* Y3In3Ga2N8 in Pm, neutral Ga vacancy (site 2 of 2), 32-atom cell: r2SCAN total spin moment per cell 3 μB, largest local spin magnetic moment μ_spin 0.672 μB
* cubic KTaO3 in Pm-3m, substitutional Al impurity at the Ta site (Al(Ta)), 1/8 substitution: GAM total spin moment per cell 2 μB, largest local spin magnetic moment μ_spin 0.203 μB
* In3Ga5N8 in Pm, neutral N interstitial, 32-atom cell: r2SCAN total spin moment per cell 1 μB, largest local spin magnetic moment μ_spin 0.261 μB
* trigonal Na3MoCl6 in P-31c, substitutional Cr impurity at the Mo site (Cr(Mo)), 1/4 substitution: r2SCAN total spin moment per cell 12 μB, largest local spin magnetic moment μ_spin 2.838 μB
* rhombohedral SnSb2Te4 in R-3m, substitutional Co impurity at the Sn site (Co(Sn)), 1/4 substitution: r2SCAN (remark: doubtful: the moment doesn't fit the electron count, so bands are partly filled on this k-mesh) total spin moment per cell 2.406 μB, largest local spin magnetic moment μ_spin 1.974 μB
* rhombohedral Na3InCl6 in R-3, substitutional Te impurity at the Cl site (Te(Cl)), 1/18 substitution: AM05 total spin moment per cell 1 μB, largest local spin magnetic moment μ_spin 0.453 μB
* Cd2OS in I-42d, P substituting for S, 12.5% P: r2SCAN total spin moment per cell 1 μB, largest local spin magnetic moment μ_spin 0.280 μB
* tetragonal Rb5CoTeO2 in P4/mmm, neutral Rb vacancy defect (Vac(Rb)) (13-fold site), calculated in a cell of 36 atoms: r2SCAN total spin moment per cell 9 μB, largest local spin magnetic moment μ_spin 1.980 μB